Simulation summary

## CoMnNi6 (Pmm2), uniaxial strain ∥ [001]: +0.75%
GGA-PBEsol results
net moment: 1.05 μB per atom

## CaCoO8S2 (C2/m), 120° spin spiral
LDA+U results
net moment: 0.00 μB per atom

## ScMnAu2 (P4/mmm), on the lattice of ScMnPt2
GGA-PBEsol results
net moment: 0.60 μB per atom

## Ga3U (P4/mmm)
DFT-LDA results
remark: not the ground state
net moment: 0.00 μB per atom

## Ca2RuIrO6 (C2/m)
DFT-LDA results
net moment: 0.00 μB per atom

## O8U3 (P-31m), sheared by +3.6% between the [1-100] and [11-20] axes
HSE results
net moment: 0.18 μB per atom

## CrMnO8Sb2 (Cmmm), sheared by +0.75% between the [010] and [100] axes
AM05 results
net moment: 0.57 μB per atom

## HfN4NbV2 (P4/mmm)
SCAN results
net moment: 0.51 μB per atom

## Zr2VS4Se2 (P3m1)
r²SCAN+D3(BJ) results
net moment: 0.11 μB per atom

## Co3MnSc2 (P-3m1)
mBEEF results
net moment: 0.85 μB per atom

## GeMn7 (Fm-3m)
DFT-LDA results
net moment: 2.27 μB per atom

## CCrN2V2 (Fmmm), (001) biaxial strain, ε = -0.5%
HSE results
net moment: 0.16 μB per atom